Simulation summary

| crystal | symmetry | theory | volume [Å³ per atom] |
|---|---|---|---|
| Au2CuAgS8 | #3 | hybrid DFT (HSE06) | 20.3 |
| SrAs2O6 | P63/mcm | r2SCAN+D3(BJ) | 12.3 |
| SnGeSiC7 | Cm | DFT (r2SCAN) | 9.6 |
| orthorhombic potassium cyanide | #59 | DFT (PBEsol) | 22.2 |